We ran revPBE on ordered Mg0.25Cd0.75Se (Amm2, no. 38) (+1.5% uniaxial strain along [100]) and found that its mean electron mass is 0.10 m_e.
When RbCa4AsO3 (P-6m2, no. 187) (on the lattice of KCa4AsO3) is calculated with PBE, the mean electron mass is 0.38 m_e.
We ran PBE on tetragonal strontium hafnium oxide (I4/mcm, no. 140) (-1.6% biaxial strain in the (001) plane) and found that its mean electron mass is 0.65 m_e.
We ran PBEsol on magnesium monosulfide (MgS) (P63mc, no. 186) (+1.5% biaxial strain in the (0001) plane) and found that its mean electron mass is 0.25 m_e.
When ZrSn3Se8 (P-3m1) is calculated with rVV10 (remark: doubtful: the gap is so narrow that the bands may be inverted), the mean electron mass is 0.40 m_e.
When ordered PbHf0.5Ti0.5O3 (P4mm, no. 99) (+1.6% biaxial strain in the (001) plane, other dimensions held) is calculated with PBE (remark: doubtful), the mean electron mass is 0.91 m_e.
When ordered Sn0.5Si0.5O2 (P-421m, no. 113) is calculated with r²SCAN, the mean electron mass is 0.31 m_e.
When 4H-SiC (P63mc) is calculated with PBEsol, the mean electron mass is 0.35 m_e. In the lab, SiC (P63mc) shows an electron mass of 0.36 m_e (4H, 300 K).
When ordered In0.5GaAl0.5O3 (R3, no. 146) (+1% uniaxial strain along [0001]) is calculated with PBEsol, the mean electron mass is 0.25 m_e.
When ordered W0.5Mo0.5S1.5Se0.5 (P3m1, no. 156) (+2.4% biaxial strain in the (0001) plane) is calculated with LAK, the mean electron mass is 0.40 m_e.
We ran PBEsol on Cs3ZnBr5 (I4/mcm, no. 140) (-4.5% biaxial strain in the (001) plane) and found that its mean electron mass is 0.37 m_e.
We ran RPBE+D3 on ordered InGa0.5Al0.5S3 (P-6m2, no. 187) and found that its mean electron mass is 0.09 m_e.
We ran r2SCAN+rVV10 on dicesium trisulfide (Cs2S3) (Cmc21, no. 36) and found that its mean electron mass is 0.65 m_e.
When ScAl3O6 (R3, no. 146) is calculated with LDA, the mean electron mass is 2.37 m_e.
We ran r²SCAN on sodium lanthanum titanate (NaLaTi2O6) (I-42m, no. 121) (remark: doubtful) and found that its mean electron mass is 0.83 m_e.
When H4NF (P63mc, no. 186) is calculated with PBEsol+D3, the mean electron mass is 0.62 m_e.
When ordered In0.5Ga0.25Al0.25Sb (Cm, no. 8) is calculated with r2SCAN+D3(BJ), the mean electron mass is 0.03 m_e.
When Pb2BiNbO6 (Pmm2, no. 25) is calculated with vdW-DF-cx, the mean electron mass is 0.53 m_e.
When rock-salt RbBr (Fm-3m) (+1.5% biaxial strain in the (110) plane) is calculated with r²SCAN, the mean electron mass is 0.39 m_e.
When SrSnSe2 (Fd-3m, no. 227) is calculated with PBEsol, the mean electron mass is 0.25 m_e.
When ordered Ge1.5Si1.5N4 (P-6, no. 174) (-3% biaxial strain in the (0001) plane, other dimensions held) is calculated with LAK, the mean electron mass is 0.40 m_e.
We ran LDA on TiWO5 (I4mm) (remark: doubtful) and found that its mean electron mass is 0.35 m_e.
We ran PBEsol on lisitsynite (KBSi2O6) (+3% uniaxial strain along [001]) and found that its mean electron mass is 0.52 m_e.
When ordered Mg0.5Zn0.5O (C2/m, no. 12) (+3% biaxial strain in the (001) plane, other dimensions held) is calculated with r²SCAN, the mean electron mass is 0.27 m_e.
When ordered SrZr0.5Hf0.5O3 (Amm2, no. 38) is calculated with PBEsol+U, the mean electron mass is 0.65 m_e.
We ran LDA on InCu7O4 (C2/m, no. 12) (+0.5% uniaxial strain along [001]) and found that its mean electron mass is 0.21 m_e.
We ran GLLB-SC on trigonal elemental selenium (+2% uniaxial strain along [11-20]) and found that its mean electron mass is 0.24 m_e.
We ran rev-vdW-DF2 on AlPb2NbO6 (I4mm, no. 107) (Amm2 order with 100% unlike pairs) and found that its mean electron mass is 0.61 m_e.
When As2S3 (P-1) (-0.75% uniaxial strain along [100]) is calculated with LDA, the mean electron mass is 0.56 m_e.
We ran LDA on tetrabromostannane (SnBr4) (P21/c, no. 14) (at 4 GPa) and found that its mean electron mass is 0.35 m_e.
When thortveitite (scandium pyrosilicate) (C2/m, no. 12) (+1% biaxial strain in the (001) plane) is calculated with PBEsol (remark: doubtful: the differences between the cells may be largely numerical noise or rounding), the mean electron mass is 1.98 m_e.
We ran LDA on Ge2Sc2Se5 (P-3m1, no. 164) and found that its mean electron mass is 0.23 m_e.